DFT results

Task: estimate the r2SCAN molecular dynamics result for the recoil ejection of WH from the surface of initially bare W(110), then modified (added H: 14.2 per nm²) (kick along the outward normal to the group WH as a whole with ligands that it shared with its neighbours, which has 10 W-W, 2 W-H and 2 H-W bonds to the surface and whose W lies 1.10 Å below the highest atom, 0.85 nm² cell at 0 K, one trajectory after a recoil of 11.74 eV, the departing fragment being the kicked atoms with any ligands that hung on them, less any that have broken away).
Answer: surface-normal kinetic energy of the escaping fragment at 16.19 fs 10.27 eV, surface-normal kinetic energy of the escaping fragment at 31.59 fs 8.42 eV, surface-normal kinetic energy of the escaping fragment at 48.69 fs 6.87 eV, surface-normal kinetic energy of the escaping fragment at 70.22 fs 4.77 eV, surface-normal kinetic energy of the escaping fragment at 94.42 fs 3.08 eV and surface-normal kinetic energy of the escaping fragment at 125.22 fs 1.97 eV

Task: estimate the r2SCAN molecular dynamics result for the recoil ejection of SiF(OH) from the surface of rearranged form of amorphous SiO2 with OH, then modified (added HF: 0.7 per nm²) (kick along the outward normal to the group SiF(OH) as a whole, which has 2 Si-O bonds to the surface and whose Si lies 2.58 Å below the highest atom, 1.45 nm² cell at 0 K, one trajectory after a recoil of 15.68 eV, the departing fragment being the kicked atoms with any ligands that hung on them, less any that have broken away) (remark: a learned potential made the glass).
Answer: surface-normal kinetic energy of the escaping fragment at 154.25 fs 0.49 eV and surface-normal kinetic energy of the escaping fragment at 191.75 fs 0.66 eV

Task: estimate the r2SCAN molecular dynamics result for the recoil ejection of ZrBr2 from the surface of monoclinic ZrO$_{2}$($\bar{1}$11), initially bare, with O replaced by 2 Br at 5.3 per nm² (kick along the outward normal to the group ZrBr2 as a whole, which has 2 Zr-O and 2 Zr-Br bonds to the surface and whose Zr lies 1.93 Å below the highest atom, 1.33 nm² cell at 0 K, one trajectory after a recoil of 12.04 eV, the departing fragment being the kicked atoms with any ligands that hung on them, less any that have broken away) (remark: may be off, as the trajectory didn't conserve energy well).
Answer: surface-normal kinetic energy of the escaping fragment at 16.96 fs 10.89 eV, surface-normal kinetic energy of the escaping fragment at 34.95 fs 8.97 eV, surface-normal kinetic energy of the escaping fragment at 55.49 fs 7.11 eV, surface-normal kinetic energy of the escaping fragment at 79.11 fs 6.57 eV, surface-normal kinetic energy of the escaping fragment at 103.11 fs 4.12 eV and surface-normal kinetic energy of the escaping fragment at 132.22 fs 3.43 eV

Task: estimate the r2SCAN molecular dynamics result for the recoil ejection of MoH from the surface of (110) surface of molybdenum, initially bare, with 7.2 hydrogen atoms added per square nanometer (kick along the outward normal to the group MoH as a whole with ligands that it shared with its neighbours, which has 10 Mo-Mo, 1 Mo-H and 2 H-Mo bonds to the surface and whose Mo lies 1.11 Å below the highest atom, 0.84 nm² cell at 0 K, one trajectory after a recoil of 8.089 eV, the departing fragment being the kicked atoms with any ligands that hung on them, less any that have broken away).
Answer: surface-normal kinetic energy of the escaping fragment at 13.99 fs 6.90 eV, surface-normal kinetic energy of the escaping fragment at 27.19 fs 5.90 eV, surface-normal kinetic energy of the escaping fragment at 42.59 fs 4.62 eV, surface-normal kinetic energy of the escaping fragment at 60.13 fs 3.43 eV, surface-normal kinetic energy of the escaping fragment at 82.13 fs 2.11 eV and surface-normal kinetic energy of the escaping fragment at 110.73 fs 1.18 eV